[r2SCAN meta-GGA] AlO4N (space group F-43m, no. 216): shear modulus G = 17 GPa, E-modulus = 46 GPa
[r2SCAN meta-GGA] Hg2PbF6 (space group Immm, no. 71): shear modulus G = 18 GPa, E-modulus = 50 GPa